Simulation summary

formula; space group; theory; largest atomic moment [μB]; magnetisation [T]; lead of parallel spins over the best other order [meV per magnetic atom]
KLiV2Si4O12; No. 12; r²SCAN+U; 1.46; 0.00; -25